Calculated properties

At the LDA+SOC level, TaVC2 (space group P-3m1) shows a D(E) averaged from about 0.2 eV below to about 0.2 eV above EF of 0.563 states/eV per atom and a mean Fermi velocity ⟨vF⟩ of 3.332 10⁵ m/s.